Calculated properties

We ran optB88-vdW//r2SCAN+rVV10 on tetrakis(dimethylamido)hafnium adsorbed on a full inhibitor layer of 3-hexyne (bound by hexyne + H* → C6H11*; 2.7 per nm²), less one molecule per cell, on amorphous WO3, OH coverage 4.1 nm⁻² (native WOx model) (supercell area of 1.46 nm²) (remark: not checked against measurements; one patch of a glass that a learned potential made) and found that its E_ads of the molecule (negative = bound) is -1.29 eV.

We ran transition-state theory on rev-vdW-DF2//r2SCAN+rVV10 on the reaction O-H* + HfCpCl3 → O-HfCl3* + CpH (HfCpCl3 = trichloro(cyclopentadienyl)hafnium) at a full inhibitor layer of (dimethylamino)trimethylsilane (bound by SiMe3(NMe2) + H* → SiC3H9* + C2H7N; 2.5 per nm²) on amorphous HfO2 film surface with an areal OH density of 6.7/nm² (1.19 nm² slab cell, gas phase at 10 Pa) (remark: not checked against measurements; one patch of a glass that a learned potential made; with estimated vibrations) and found that its log10 of the first-order rate constant for reaction of the adsorbed species, in s⁻¹, at 250 °C is -5.3.

We ran rev-vdW-DF2//r2SCAN+rVV10 on the reaction Ru(acac)3 → Ru(acac)2* + acac* (Ru(acac)3 = tris(acetylacetonato)ruthenium) at a full inhibitor layer of (dimethylamino)trimethylsilane (bound by SiMe3(NMe2) → SiC5H14N* + ½ H2; 1.9 per nm²) on bare Ru(0001) surface (supercell area of 1.57 nm²) (remark: not checked against measurements; from a constrained structure, not a true saddle; the inhibitors move aside, over an unknown barrier) and found that its ΔETS (vs. separated reactants) is 3.46 eV, its ΔE‡ (from the adsorbed state) is 4.30 eV and its change in transition-state energy due to the inhibitor (inhibited − uninhibited, most favorable site on each) is 6.58 eV.

We ran transition-state theory on optB88-vdW//r2SCAN+rVV10 (no better than guessing on published processes) on the initial uptake of MoOCl4 with no inhibitor on Si0.5Ge0.5(100), with OH on each dimer's Si and H on its Ge, on alternate sides of the row versus amorphous SiO2 with 4.1 OH per nm² (precursor partial pressure 10 Pa) (remark: r2SCAN+rVV10 missed its lab check on sticking probabilities; first steps on ideal surfaces, not a film's selectivity; one patch of a glass that a learned potential made; the slab has a lower form; this approach missed its lab check on selectivity) and found that its log10(r(hydroxylated SiGe)/r(SiO2)) at 250 °C is 1.1, its log10(r(hydroxylated SiGe)/r(SiO2)) at 400 °C is 1.9 and its log10(r(hydroxylated SiGe)/r(SiO2)) at 550 °C is 2.4.

When the reaction BuSH → SH* + C4H9* (BuSH = butanethiol) on bare NiAl(110) (0.92 nm² cell) is calculated with optB88-vdW//r2SCAN+rVV10 (remark: r2SCAN+rVV10 missed its lab check on barriers), the ΔE‡ (from the adsorbed state) is 1.06 eV and the ΔETS (vs. separated reactants) is 0.21 eV.

When the reaction O-[C4H12NSi]* + MoO2(acac)2 → O-MoO(acac)2(O[C4H12NSi])* (MoO2(acac)2 = bis(acetylacetonato)dioxomolybdenum) at a full inhibitor layer of bis(dimethylamino)dimethylsilane (bound by SiMe2(NMe2)2 + H* → SiC4H12N* + C2H7N; 1.8 per nm²) on amorphous Al2O3 with 7.2 OH per nm² (1.11 nm² cell, gas at 10 Pa) is calculated with transition-state theory on ωB97M-V//r2SCAN+rVV10 (remark: not checked against measurements; crowded by its periodic images; one patch of a glass that a learned potential made; the slab has a lower form; with estimated vibrations), the log10 of the net turnover frequency in s⁻¹ at 150 °C, neglecting competing reactions is -29.0, the log10 of the net turnover frequency in s⁻¹ at 250 °C, neglecting competing reactions is -24.4 and the log10 of the net turnover frequency in s⁻¹ at 350 °C, neglecting competing reactions is -21.2.

We ran r2SCAN+rVV10 on tetrakis(dimethylamido)hafnium adsorbed on a full inhibitor layer of 1-octanethiol (bound by OctSH → C8H17S* + ½ H2; 6.1 per nm²) on bare W(110) (1.48 nm² cell) and found that its closest H···H contact between the adsorbed molecule and the inhibitor layer is 2.20 angstrom, its height of the precursor Hf atom above the topmost heavy atom of the undisturbed layer is 4.1 angstrom and its net QTAIM (Bader) charge of the adsorbed species is 0.01 e.

When (cyclopentadienyl)tris(dimethylamido)hafnium adsorbed on hydroxylated hexagonal La2O3(0001), with 10.0 OH per nm² (1.20 nm² cell, gas at 10 Pa) is calculated with transition-state theory on optB88-vdW//r2SCAN+rVV10 (remark: not checked against measurements; includes a rearrangement of the surface; the slab has a lower form; the surface has many forms, and lower ones may exist), the lg θeq for molecular adsorption at 250 °C, with no reactions considered is -6.5.

We ran r2SCAN+rVV10 on the reaction N-H* + MoCl5 → N-MoCl4* + HCl on dimerized Si(100)-(2×1) slab bearing one NH2 per dimer along one side of the row and one H per dimer along the other (supercell area of 1.18 nm²) (remark: not checked against measurements; other bonds change too; the adsorbed by-product has given its proton to another atom) and found that its ΔE_rxn (separated reactants → adsorbed products) is -1.63 eV and its desorption energy of the gaseous by-product is 1.05 eV.

When the reaction O-H* + Hf(NO3)4 → O-Hf(NO3)3* + HNO3 on native cobalt oxide, modelled as wurtzite CoO(0001) with 5.7 bridging OH/nm² (1.40 nm² slab cell, gas phase at 10 Pa) is calculated with transition-state theory on optB88-vdW//r2SCAN+rVV10 (remark: r2SCAN+rVV10 missed its lab check on sticking probabilities; a lower path may exist; includes a rearrangement of the surface; the adsorbed molecule has a nearly broken bond; this method nearly closes the oxide's gap; with estimated vibrations), the log10 of the net turnover frequency in s⁻¹ at 150 °C, neglecting competing reactions is -3.3, the log10 of the net turnover frequency in s⁻¹ at 250 °C, neglecting competing reactions is -0.5, the log10 of the net turnover frequency in s⁻¹ at 350 °C, neglecting competing reactions is 1.4 and the log10 of the net turnover frequency in s⁻¹ at 450 °C, neglecting competing reactions is 2.7.

We ran r2SCAN+rVV10 on H2 adsorbed on hydroxylated monoclinic ZrO2(-111), with 4.5 bridging OH per nm², carrying the product of O-H* + Ru(EtCp)(NC4H4) → O-Ru(EtCp)* + pyrrole (supercell area of 1.33 nm²) (remark: the precursor's own reaction is doubtful) and found that its change in surface dipole moment per simulation cell upon adsorption (positive when its positive end faces outward) is 0.01 e Å, its vibrational zero-point term in the adsorption energy is 0.10 eV and its entropy change upon adsorption within the harmonic approximation, T = 250 °C, p = 1 bar is -98 J/(mol K).

We ran r2SCAN+rVV10 on the reaction Ru(tmm)(CO)3 → Ru(tmm)(CO)2* + CO* (Ru(tmm)(CO)3 = tricarbonyl(trimethylenemethane)ruthenium) at a full inhibitor layer of (dimethylamino)dimethyl(octyl)silane (bound by SiMe2(nOct)(NMe2) → SiC12H28N* + ½ H2; 1.1 per nm²) on clean TiN(100) surface (supercell area of 1.78 nm²) (remark: not checked against measurements; other bonds change too) and found that its ΔE_rxn (separated reactants → adsorbed products) is -0.63 eV.

When (cyclopentadienyl)tris(dimethylamido)hafnium adsorbed on bare Ir(111) (1.02 nm² cell) is calculated with optB88-vdW//r2SCAN+rVV10 (remark: not checked against measurements; crowded by its periodic images; the adsorbed molecule has a nearly broken bond), the E_ads of the molecule (negative = bound) is -3.11 eV.

We ran transition-state theory on rev-vdW-DF2//r2SCAN+rVV10 on the reaction Si-H* + Hf(NEtMe)4 → Si-Hf(NEtMe)3* + HNEtMe (Hf(NEtMe)4 = tetrakis(ethylmethylamido)hafnium) on Si0.5Ge0.5(100)-(2×1) slab with one H adsorbed on each atom of the surface dimers (1.22 nm² slab cell, gas phase at 10 Pa) (remark: this method missed its lab check on sticking probabilities; crowded by its periodic images; one random arrangement of the alloy; with estimated vibrations) and found that its log10 of the first-order rate constant for reaction of the adsorbed species, in s⁻¹, at 250 °C is 7.0.

When bis(cyclopentadienyl)ruthenium adsorbed on 4H-SiC(0001), with one OH on each top Si atom (0.98 nm² cell) is calculated with optB88-vdW//r2SCAN+rVV10 (remark: not checked against measurements; on the hexagonally stacked one of this polytype's two terraces), the E_ads of the molecule (negative = bound) is -0.65 eV.

We ran optB88-vdW//r2SCAN+rVV10 on HfCl4 adsorbed on a full inhibitor layer of aniline (bound by aniline → C6H6N* + ½ H2; 3.4 per nm²) on clean tungsten-terminated WC(0001) (supercell area of 0.88 nm²) (remark: not checked against measurements; the layer has a lower form) and found that its E_ads of the molecule (negative = bound) is -1.00 eV.

When tetrakis(dimethylamido)hafnium adsorbed on a full inhibitor layer of octylphosphonic acid (bound by OctPO3H2 + NH2* → PC8H18O3* + NH3; 4.3 per nm²) on non-crystalline Si3N4 with 4.3 surface NH2 and 4.3 surface NH per square nanometer (supercell area of 1.16 nm²) is calculated with r2SCAN+rVV10 (remark: one patch of a glass that a learned potential made; the slab has a lower form), the nearest-neighbour distance from the molecule's Hf to inhibitor H is 3.14 angstrom, the height of the precursor Hf atom above the topmost heavy atom of the undisturbed layer is 2.3 angstrom and the net QTAIM (Bader) charge of the adsorbed species is 0.02 e.

When the reaction Ru(PhEt)(Et-chd) → Ru(PhEt)* + Et-chd* (Ru(PhEt)(Et-chd) = (1-ethyl-1,4-cyclohexadiene)(ethylbenzene)ruthenium) at a full inhibitor layer of butanethiol (bound by BuSH → C4H9S* + ½ H2; 6.1 per nm²), less one molecule per cell, on bare Cu(111) surface (1.48 nm² slab cell, gas phase at 10 Pa) is calculated with transition-state theory on r2SCAN+rVV10 (remark: not checked against measurements; a surface atom is drawn up, over an unknown barrier; from a constrained structure, not a true saddle; its electronic state is in doubt; the inhibitors move aside, over an unknown barrier; with estimated vibrations), the log₁₀ of the Arrhenius prefactor for the surface reaction starting from the adsorbed state, in s⁻¹, at 250 °C is 15.9 and the log10 of the first-order rate constant for reaction of the adsorbed species, in s⁻¹, at 250 °C is -26.7.

When bis(ethylcyclopentadienyl)ruthenium adsorbed on a full inhibitor layer of butanethiol (bound by BuSH → C4H9S* + H*; 0.7 per nm²) on dried amorphous SiO2 surface exposing strained Si sites (free OH density 1.4 nm⁻²) (supercell area of 1.45 nm²) is calculated with transition-state theory on HSE06-D3(BJ)//r2SCAN+rVV10 (remark: not checked against measurements; one patch of a glass that a learned potential made; the slab has a lower form; with estimated vibrations), the kB T² d ln k_des/dT for molecular desorption at 250 °C is 0.88 eV, the log10 of the first-order rate constant for molecular desorption in s⁻¹ at 150 °C is 7.7, the log10 of the first-order rate constant for molecular desorption in s⁻¹ at 250 °C is 9.8 and the log10 of the first-order rate constant for molecular desorption in s⁻¹ at 350 °C is 11.1.

We ran optB88-vdW//r2SCAN+rVV10 on AlCl3 adsorbed on a full inhibitor layer of aniline (bound by aniline → C6H6N* + ½ H2; 2.6 per nm²), less one molecule per cell, on bare Mo(110) surface (supercell area of 1.54 nm²) (remark: not checked against measurements) and found that its E_ads of the molecule (negative = bound) is -3.07 eV.

When tetrakis(dimethylamido)hafnium adsorbed on a full inhibitor layer of bis(dimethylamino)dimethylsilane (bound by SiMe2(NMe2)2 → SiC4H12N* + C2H6N*; 1.3 per nm²) on distorted cubic TaN(100), bare (supercell area of 1.54 nm²) is calculated with r2SCAN+rVV10 (remark: its electronic state is in doubt; the ideal slab's distortion is peculiar to this cell), the nearest-neighbour distance from the molecule's H to surface Ta is 2.53 angstrom, the height of the precursor Hf atom above the topmost heavy atom of the undisturbed layer is 2.6 angstrom and the net QTAIM (Bader) charge of the adsorbed species is -0.02 e.

When the reaction HfCp2Cl2 → Hf(C5H5)2Cl* + Cl* (HfCp2Cl2 = dichlorobis(cyclopentadienyl)hafnium) on Ru(0001) surface covered by disordered RuO2 with 3.8 OH/nm² (Ru native-oxide model) (supercell area of 1.57 nm²) is calculated with RPBE//r2SCAN+rVV10 (remark: not checked against measurements; its electronic state is in doubt; one patch of a glass that a learned potential made), the ΔE_rxn (separated reactants → adsorbed products) is 0.58 eV.

When the reaction Ru(EtCp)* + H2 → RuH(EtCp)* + H* (with that H on an atom that held the fragment) on amorphous MoO3 with 4.1 OH per nm² (a model of molybdenum's native oxide), carrying the product of O-H* + Ru(EtCp)2 → O-Ru(EtCp)* + EtCpH (1.46 nm² cell, gas at 10 Pa) is calculated with transition-state theory on r2SCAN+rVV10 (remark: not checked against measurements; from a constrained structure, not a true saddle; one patch of a glass that a learned potential made; the reference surface relaxed to a lower form; with estimated vibrations), the Arrhenius activation energy of the surface reaction starting from the adsorbed state at 250 °C is 0.80 eV, the log₁₀ of the Arrhenius prefactor for the surface reaction starting from the adsorbed state, in s⁻¹, at 250 °C is 11.0, the log10 of the first-order rate constant for reaction of the adsorbed species, in s⁻¹, at 250 °C is 3.3, the log10 kr (reverse reaction, kr in s⁻¹) at 250 °C is 4.9 and the lg(rf / s⁻¹) per site, reverse reaction excluded, T = 250 °C is -4.1.

When the reaction Ru(tmm)(CO)3 → C7H5O3Ru* + H* (by C-H scission; Ru(tmm)(CO)3 = tricarbonyl(trimethylenemethane)ruthenium) at a full inhibitor layer of (dimethylamino)trimethylsilane (bound by SiMe3(NMe2) → SiC5H14N* + ½ H2; 2.0 per nm²), less one molecule per cell, on bare Rh(111) surface (supercell area of 0.99 nm²) is calculated with optB88-vdW//r2SCAN+rVV10 (remark: not checked against measurements; its electronic state is in doubt; r2SCAN+rVV10's magnetism here may be an artefact), the ΔETS (vs. separated reactants) is -2.24 eV, the change in transition-state energy due to the inhibitor (inhibited − uninhibited, most favorable site on each) is 0.41 eV and the ΔE_rxn (separated reactants → adsorbed products) is -2.83 eV.